Simulation summary

At the LAK + defect scattering theory level, the V_{Y}-N_{i} associate in hexagonal Al-Y compound Al3Y in P6_3/mmc, #194 (remark: not checked against measurements; only metastable, as the same atoms are lower as a pair) shows a Δρ_0,avg/c in the dilute limit of 56.6 μΩ cm per at.%.
According to r²SCAN+rVV10, a surface Hf atom (bonded to 6 O; 0.8 Å below the adsorbate-free surface's top heavy atom) beside intact adsorbed CO on pristine monoclinic HfO2(001) (0.95 nm⁻² coverage) (remark: the surface is metastable, as it has a lower form; a bond of the surface opens) has a Hf-O bond length (min) of 2.02 Å and a longest Hf-O bond distance of 2.29 Å.
At the optB88-vdW//rev-vdW-DF2 level, the reaction SiH3N(CH3)2* → SiH2N(CH3)2* + H* on Ni/Si-terminated NiSi(010) (axes b < a < c) (remark: the same calculation in rev-vdW-DF2 missed its lab check) shows an activation energy (E_a) relative to the adsorbed reactant state of 0.04 eV and an E_TS − E(gas-phase reactant) of -1.51 eV.
At the LDA level, the Ruddlesden-Popper phase Ca5Sn4O13 (stress-free crystal, space group 36 (Cmc21), undistorted RP cell directions, a no longer than b) (remark: the same calculation in PBEsol on the r2SCAN+rVV10 structure missed its lab check) shows an ε_∞ along a of 4.20, an electronic dielectric constant ε_∞ along b of 4.20 and a clamped-ion dielectric constant in the c direction of 4.13.
According to r²SCAN on HSE06 geometries, the H_{i}-Si_{Hf} associate in hafnium zirconium oxide HfZrO4 in Pc, #7 (polar orthorhombic phase, Hf and Zr in alternate (001) planes, charge 0, spin 1/2, about C1 symmetry, nucleus: O with 1 Si at 1.64 Å, 1 Hf at 2.21 Å and 1 Zr at 2.22 Å, 1.64 Å from the atom with the most spin) (remark: this charge is never the stable one) has a spin density integrated over the atom's Voronoi cell of 0.071 electrons.
At the PBEsol on r²SCAN geometries level, the Be_{C} defect in trigonal tantalum carbide Ta2C in P-3m1, #164 (Δμ_i ≤ 0 and vacancy E_f ≥ 0 as the only bounds on the rich limits, no limits from other compounds) (remark: not checked against measurements) shows a Be impurity formation energy in the Ta-rich limit, referenced to bulk Be of 1.54 eV and a Be impurity formation energy in the C-rich limit, referenced to bulk Be of 3.54 eV.
At the r²SCAN+rVV10 level, β-Si3N4(10-10) with 4.5 NH2 and 4.5 NH per nm², after adsorbing 3.0 HCl per nm² (1.32 nm² cell) (remark: from a provisional projection) shows an average N-Si back-bond ICOHP before surface modification (bonds that stay intact, surface N that receives 1 added H) of -8.27 eV and a mean ICOHP per intact N–Si back bond in the modified surface, surface N carrying 1 added H of -6.55 eV.
According to PBEsol on rescaled r²SCAN geometries, a free-standing [111] NW (diameter 0.74 nm) of cubic Mo-Al compound Mo3Al in Pm-3n, #223 (24-atom Al6Mo18 repeat unit) (remark: this method missed its lab check on elements' work functions) has a work function Φ of 3.79 eV.
According to r²SCAN+rVV10, GaN in the NaCl (B1) structure containing 12.5% lithium and 25% titanium on the metal sites (0 GPa, Ga30Ti12Li6N48 quasirandom supercell, single configuration) (remark: this method missed its lab check) has a relative energy (wurtzite phase = 0) of 355.4 meV per formula unit.
According to RPBE//rev-vdW-DF2, the reaction H2* + Br* → HBr* + H* on Mo/Si-terminated tetragonal MoSi2(110) (remark: the top lies below the separated reactants or products) has an activation energy relative to the separately adsorbed reactants of 1.38 eV.
According to r²SCAN+rVV10, BCl3 adsorbed on H-terminated 4H-SiC(000-1), with one H on each top C atom (associative (non-dissociative) adsorption at 1.02 nm⁻²) has a total Bader charge summed over the adsorbate atoms, net of nuclear charge of -0.01 e and a vacuum level shift upon adsorption of -0.01 eV.
At the LAK on r²SCAN geometries level, an In atom (bonded to 5 O; 3.64 Å from the defect) at an O vacancy with one H 2.9 Å away (charge -1; as H on metal; the missing O was bonded to 3 In and 1 Zn; the metals nearest to the vacant site are In at 1.9 Å, In at 2.1 Å, Zn at 2.2 Å, In at 2.2 Å and In at 3.6 Å) in amorphous multicomponent oxide with In, Ga and Zn cations in a mole ratio of 4:1:1 (remark: such values missed their lab check, which had only other elements; a learned potential made the glass; it may ionize in a larger cell; metals trap two of the electrons, and in HSE06 such forms are almost never as stable as charge +1) shows a ¹¹⁵In NMR quadrupolar coupling parameter C_Q of -204 MHz.
According to ωB97M-V//ωB97X-D3(BJ), the product complex of the gas-phase protolysis Ir(Me-amd)(CO)2 + HCOOH → Ir(HCOO)(CO)2 + HMe-amd (singlet; HMe-amd: N,N'-dimethylacetamidine, Me-amd: N,N'-dimethylacetamidinate) (remark: not checked against measurements) has a relative enthalpy at 298 K (vs. separated reactants) of -91.7 kJ mol⁻¹.
According to r2SCAN, a Ga atom (with a share of the trapped electrons; neighbours O at 1.86, 1.95 and 2.01 Å; nearest metal Zn at 2.42 Å; 1.7 Å from the defect) at an O vacancy with one H 2.3 Å away (charge -1; as H on metal; the missing O was bonded to 2 Ga and 1 Zn; the metals nearest to the vacant site are Zn at 1.2 Å, Ga at 1.7 Å, Ga at 2.5 Å, Ga at 3.0 Å and Ga at 3.1 Å) in amorphous gallium-zinc oxide (2:1 Ga:Zn) (remark: such values missed their lab check; a learned potential made the glass; metals trap two of the electrons) has a ⁷¹Ga QCC (C_Q) of -33.2 MHz and a η_Q of 0.29.
According to r2SCAN, a Zn atom (with a share of the trapped electrons; neighbours O at 1.90, 2.01 and 2.10 Å; nearest metal Zn at 2.49 Å; 4.36 Å from the defect) at interstitial H (charge -1; as a hydroxyl; nearest metals Zn at 2.2 Å, Zn at 2.4 Å, Zn at 2.5 Å, Zn at 2.5 Å and Zn at 2.6 Å) in amorphous indium-zinc oxide (1:3 In:Zn) (remark: not checked against measurements; a learned potential made the glass; it may ionize in a larger cell; metals trap two of the electrons, and in HSE06 such forms are almost never as stable as charge +1; without the cell's charged background, about 0.2 eV higher per unit of positive charge; with the core hole its sign may differ) has an initial-state Zn 1s core-level binding energy shift relative to the Zn average in the defect-free film of 0.67 eV and a Zn 1s binding energy shift without final-state effects, relative to the same atom in the absence of the defect of 0.95 eV.
At the r²SCAN+rVV10 level, the band of the N-C stretch of CH3 bonded to N (mixed with the C-C stretch of CH3 bonded to C; one mode per cell) at the reacting site before the step O-Hf(NEtMe)(OH)2* + H2O → O-Hf(OH)3* + HNEtMe (earlier: Hf(NEtMe)4 binds at O-H and loses NEtMe as HNEtMe, then H2O replaces the grafted group's NEtMe with OH, releasing HNEtMe (twice)) on OH-terminated α-cristobalite SiO2(101) with 4.9 single Si-OH groups per nm² (1.6 nm² surface cell) (remark: such values missed their lab check in r2SCAN+rVV10) shows a band position (harmonic approximation) of 992 cm-1.
According to r2SCAN, AlN (P63mc) with Sn on 2.78% of the Al sites (1.3×10²¹ cm⁻³) (periodic array of neutral dopants, at the undoped r2SCAN lattice, no spin-orbit coupling) (remark: not checked against measurements) has a calculated mean energy of the minority-spin Sn s level in the gap (above the valence band edge) of 4.52 eV, a calculated bottom of the minority-spin Sn s level in the gap (above the valence band edge) of 4.30 eV, a calculated top of the minority-spin Sn s level in the gap (above the valence band edge) of 4.62 eV, a filling of the minority-spin Sn s level in the gap of 0.0 % and a share on Sn of the minority-spin Sn s level in the gap of 30 %.
According to DD-PBE0 on HSE06 geometries, Zn on Y's site in cubic Y2O3 in Ia-3 (charge -2, spin 1/2, on the Y site with 6 O at a mean 2.28 Å, about C1 symmetry, nucleus: Zn with 3 O at 2.00 to 2.07 Å, part of the defect and with the most spin) (remark: this charge is never the stable one; the isotropic part lacks core polarization) has an isotropic part of the zinc-67 hyperfine coupling of 304 MHz and a Zn-67 anisotropic HFCC A_dip (A∥ = A_iso + 2A_dip) of 12.1 MHz.
According to r2SCAN, a Ga atom (bonded to 4 O; 3.57 Å from the defect) at interstitial H (charge -1; as a hydroxyl; nearest metals Ga at 2.4 Å, Ga at 2.5 Å, Ga at 2.7 Å, Ga at 3.3 Å and Ga at 3.3 Å) in amorphous Ga2O3 (remark: not checked against measurements; a learned potential made the glass; metals trap two of the electrons; includes a lasting rearrangement of the glass; without the cell's charged background, about 0.2 eV higher per unit of positive charge; with the core hole its sign may differ) has an initial-state Ga 1s core-level binding energy shift relative to the Ga average in the defect-free film of -0.08 eV and a Ga 1s binding energy shift without final-state effects, relative to the same atom in the absence of the defect of -0.09 eV.
At the r2SCAN level, a freestanding 1.12 nm thick membrane with (111) surface orientation, made of cubic Os-Al compound OsAl in Pm-3m, #221 (13 atomic layers, Al-terminated on both sides, T = 300 K, transport along [10-1], projected onto atomic spheres) shows a proportion of the total ballistic conductance G_bal in atomic plane 1 from the top (a plane of aluminum) of 1.8 %, a proportion of the total ballistic conductance G_bal in atomic plane 2 from the top (a plane of osmium) of 16.7 %, a proportion of the total ballistic conductance G_bal in atomic plane 3 from the top (a plane of aluminum) of 0.6 %, a proportion of the total ballistic conductance G_bal in atomic plane 4 from the top (a plane of osmium) of 14.9 %, a proportion of the total ballistic conductance G_bal in atomic plane 5 from the top (a plane of aluminum) of 0.2 % and a proportion of the total ballistic conductance G_bal in atomic plane 6 from the top (a plane of osmium) of 15.7 %.
At the PW6B95-D3(BJ)//ωB97X-D3(BJ) level, the gas-phase protolysis NbH2F3 + H2 → NbH3F2 + HF (remark: the same calculation in ωB97M-V missed its lab check on activation energies) shows an enthalpy barrier at 298 K with respect to the free reactants on the singlet potential energy surface of 121.9 kJ mol⁻¹.
At the transition-state theory on RPBE//r²SCAN+rVV10 level, the reaction AlMe3 → AlMe2* + Me* (dissociative adsorption) on MgO(100) surface without adsorbates (1.41 nm² supercell) (remark: r2SCAN+rVV10 missed its lab check on barriers) shows a log k (base 10, s⁻¹) referenced to the adsorbed state, T = 100 °C of -12.8, a log k (base 10, s⁻¹) referenced to the adsorbed state, T = 200 °C of -7.3, a log k (base 10, s⁻¹) referenced to the adsorbed state, T = 300 °C of -3.6 and a log k (base 10, s⁻¹) referenced to the adsorbed state, T = 400 °C of -1.1.
According to r2SCAN, O diffusion along the Σ7 (111) twist grain boundary in fcc Cu (remark: this method missed its lab check) has an E_seg relative to the most stable bulk Cu site (negative = bound) of -0.78 eV.
At the HSE06 level, Zn_Hf near the a-HfO2/a-InGaZn4O7 interface (distance to interface 1 = 2.5 Å, in a-HfO2, O coordination number 7) (remark: one site in one model; this method missed its lab check) shows an effective correlation energy U_eff at charge state 0 of 0.68 eV and an effective correlation energy U_eff at charge state -1 of -0.40 eV.